Computed values

Au2MnPd8 [C2/m] was studied in r2SCAN, where its volume equals 15.4 Å³ per atom. Within r2SCAN, CoNi5Ti2 [Pbam] is found to have a volume of 11.4 Å³ per atom.